Calculations on the reaction MoH2Cp2* → MoHCp2* + H* on Mo(110) precovered with 11.4 O per nm² (1.75 nm² cell) with harmonic transition-state theory on r2SCAN+rVV10//rev-vdW-DF2 (remark: the same calculation in rev-vdW-DF2 missed its lab check on clean surfaces' barriers; the layer has a lower arrangement that the search missed; the barrier may be far too high, as the path may not begin at the reactant's lowest pose; the layer rearranges into a higher form than its reference, and a lower one may exist; only an estimate, as no saddle converged; may be too fast, as any rise to the separated fragments isn't counted) yield a log10 of the reactive sticking coefficient at 300 °C, neglecting site blocking by the layer of 0.0.
Calculations on the band of the bend of OH bonded to Ta (mixed with the antisymmetric Ta-O stretch of OH bonded to Ta; the 3rd highest in wavenumber of 3 such; one mode per cell) at the reacting site before the step Ta-O-H* + HfCl4 → Ta-O-HfCl3* + HCl (earlier: TaCl5 binds at O-H and loses Cl as HCl, then H2O replaces the grafted group's Cl with OH, releasing HCl (four times)) on α-cristobalite SiO2(101) with a single-silanol density of 4.9 nm⁻² (1.6 nm² cell) with r2SCAN+rVV10 yield an assigned motion's contribution to the vibrational band of 54 %.
Calculations on the band of the bend of OH bonded to Hf (one mode per cell) at the reacting site before the step O-H* + TiCl4 → O-TiCl3* + HCl on HfO2(-111) (monoclinic, hydroxylated, terminal OH 2.3/nm², bridging OH 2.3/nm²) (1.3 nm² cell) with PBEsol (remark: not checked against measurements; rough, from few k-points) yield an IR intensity per cell summed over both in-plane directions of 75 km/mol.
Calculations on gaseous Ge(NHMe)(NEtMe) (name: (ethylmethylamido)(methylamido)germanium) with binary-encounter-Bethe (BEB) theory on G0W0 levels//ωB97X-D3(BJ) (remark: not checked against measurements) yield a 10 eV total electron ionisation (EI) cross-section of 0.611 Å², a 12 eV total electron ionisation (EI) cross-section of 1.68 Å², a 15 eV total electron ionisation (EI) cross-section of 3.85 Å², a 20 eV total electron ionisation (EI) cross-section of 8.55 Å², a 30 eV total electron ionisation (EI) cross-section of 15.2 Å² and a 50 eV total electron ionisation (EI) cross-section of 20.3 Å².
Calculations on B_Si–Al_Si in HfSiO4 (hafnium orthosilicate) [I4_1/amd] (in its lowest form at each charge) with HSE06 (remark: not checked against measurements) yield a relaxation volume in charge state 0 of 3.6 Å^3, a rate of change of formation energy with (001) in-plane biaxial tensile strain at charge 0 of -13 meV/%, a dE_f/dε for uniaxial stress ∥ [100] (ε > 0 in tension, q = 0, min. over orientations) of -71 meV/% and a strain sensitivity of the defect formation energy under [100] uniaxial tensile stress, signed maximum over orientations (q = 0) of 59 meV/%.
With r²SCAN, we obtain for a Ga atom (bonded to 5 O; 3.59 Å from the defect) at an O vacancy (charge +2; the missing O was bonded to 1 In and 2 Ga; nearest metals Ga at 2.3 Å, Ga at 2.4 Å, In at 2.6 Å, Zn at 2.8 Å and Ga at 3.1 Å) in amorphous 2:3:1 indium-gallium-zinc oxide (remark: not checked against measurements; a learned potential made the glass; includes a lasting rearrangement of the glass; without the cell's charged background, about 0.2 eV higher per unit of positive charge; with the core hole its sign may differ) a Ga 1s binding energy shift in the initial-state approximation, relative to the Ga mean in the pristine film of -0.32 eV and a Ga 1s binding energy shift in the initial-state approximation, relative to the same atom without the defect of -0.12 eV.
With r²SCAN, we obtain for an O atom (bonded to 3 Ga and 1 Zn; 3.45 Å from the defect) at an O vacancy with one H 2.4 Å away (charge -1; as H on metal; the missing O was bonded to 3 Ga; the metals nearest to the vacant site are Ga at 1.4 Å, Zn at 2.0 Å, Ga at 2.3 Å, Zn at 3.0 Å and Ga at 3.2 Å) in amorphous 1:2:1 indium-gallium-zinc oxide (remark: not checked against measurements; a learned potential made the glass; metals trap two of the electrons, and in HSE06 such forms are almost never as stable as charge +1; without the cell's charged background, about 0.2 eV higher per unit of positive charge; with the core hole its sign may differ) an O 1s binding energy shift in the initial-state approximation, relative to the O mean in the pristine film of -0.12 eV and an O 1s binding energy shift in the initial-state approximation, relative to the same atom without the defect of -0.07 eV.
With ωB97M-V/C-PCM//B3LYP-D4, we obtain for Ge-Ge bond cleavage in GeH2(GeH3)-GeH3 (a cluster model of germanium) by HF2⁻ in aqueous solution (4 further explicit waters, etchant at 1 mol/L, direct path with no adduct) (remark: this method missed its lab check; the change with temperature is unreliable; rough, as its top isn't a saddle; ωB97M-V's barriers for Ge and SiGe are far above those from measured etch rates) a log10(k_Eyring/s⁻¹) per bond at 80 °C with 1 mol/L etchant of -9.8.
Calculations on interstitial vanadium (V, which isn't a vacancy) in diamond-cubic Ge [Fd-3m] (at the measured lattice, charge +1, spin 2, about Td symmetry, nucleus: V with 10 Ge at 2.57 to 2.87 Å, part of the defect and with the most spin) with DD-PBE0 on HSE06 geometries (remark: transition-metal guests' couplings missed their lab check; a mean over unlike nuclei or directions; the orbital term is left out, and may be large) yield a ⁵¹V isotropic HFCC of -56.0 MHz and an axial anisotropy (A∥ − A_iso)/2 of the ⁵¹V hyperfine tensor of 0.00 MHz.
With HSE06-D3(BJ)//r2SCAN+rVV10, we obtain for the reaction Ti(NMe2)4 → Ti(NMe2)3* + NMe2* (dissociative adsorption) on InAs(110) surface, no adsorbates or surface termination groups (1.57 nm² cell) (remark: r2SCAN+rVV10 missed its lab check on barriers; a higher saddle may lie on the way; the saddle covers only a later part of the step) a barrier height referenced to the adsorbed state of 0.45 eV, a TS energy vs. separated reactants of -1.06 eV and an effective energy barrier (largest climb from any state to any later state on the path) of 0.45 eV.
With HSE06 ΔSCF on r2SCAN+rVV10 geometries, we obtain for a Zr atom (bonded to 3 N and 5 C, and to F of the surface) of intact adsorbed ZrCp(NMe2)3 on Si(100)-(2×1) with two F atoms per dimer, one at each end (coverage 0.85 per nm²) (remark: not checked against measurements; at best metastable, as a reacted form is lower; less sure for a transition metal in a compound) a shift in Zr 3d5/2 binding energy from Zr bonded to 3 N and 5 C in gas-phase ZrCp(NMe2)3 of 1.35 eV.
Calculations on polar orthorhombic (Pca21) Hf0.5Zr0.5O2 with Sr on 6.25% of the cation sites and compensating vacancies on 3.12% of the O sites (clamped to the polar phase's (111) plane at +2% biaxial strain, in its own lowest orientation, one quasi-random Hf15Zr15Sr2O62 cell) with HSE06 on r2SCAN+rVV10 geometries (remark: not checked against measurements; the best-oriented polar phase is strongly distorted) yield a ΔE relative to the polar Pca2_1 film of -5.6 meV per formula unit.